Simulation summary

InAuZrTe3 (P21/m), (010) surface, 8.1 Å film | HISS | calculated band gap: 1.14 eV
post-perovskite calcium stannate | DFT (LDA) | calculated band gap: 2.43 eV [lab value: CaSnO3 (orthorhombic perovskite, Pnma): band gap 4.4 eV]
orthorhombic Ba2CdAsBi (Cmc21, #36) | DFT-r2SCAN | calculated band gap: 0.22 eV
Cd2OSe (Pnma), (100) surface, 9.0 Å film | r2SCAN+D4 | calculated band gap: 0.29 eV
monoclinic InAgSeTe (Cc, #9), (010) face, 8.8 Å thick layer | DFT-HSE06 | calculated band gap: 1.81 eV
MgYRh (P-62m), (10-10) surface, 12.5 Å film | optB88-vdW | calculated band gap: 0.00 eV
CaPd2Sn, (001) film, about 11 Å thick (on the ordered crystal's own axes) | DFT (LDA) | calculated band gap: 0.00 eV
monoclinic Ge4SeTe3 (P2/c, #13), (110) face, 10.4 Å thick layer | HSEsol (remark: doubtful: the cells may differ in a second way, such as a distortion that only some of them made, so their differences needn't come from the stated change) | calculated band gap: 1.23 eV
cubic Fr3Bi intermetallic (Fm-3m, #225), (110) face, 6.6 Å thick layer | DFT-HSE06 (remark: doubtful: the gap is so narrow that the bands may be crossed or inverted) | calculated band gap: 0.13 eV
BaMoF6, (11-20) film, about 11 Å thick (on the ordered crystal's own axes), with Br for the outermost F | mBEEF | calculated band gap: 0.00 eV
monoclinic La6NSe3S2 (C2/m, #12), (010) face, 18.4 Å thick layer | r2SCAN+D4+SOC | calculated band gap: 0.00 eV
monoclinic OsKOCl4 (C2/m, #12) | HSE06+D3(BJ) | calculated band gap: 0.00 eV